Calculations on the band of the C-H stretch of CH2 bonded to C and N (the lower in wavenumber of 2 such; 3 modes per cell) at the reacting site after the step O-H* + Hf(NEt2)4 → O-Hf(NEt2)3* + HNEt2 on hydroxylated α-cristobalite SiO2(101) (single silanols, 4.9 OH/nm²) (in-plane cell area of 1.6 nm²) with rev-vdW-DF2 (remark: not checked against measurements; the product may have lower forms) yield an infrared intensity (per cell, field normal to the surface) of 78 km/mol.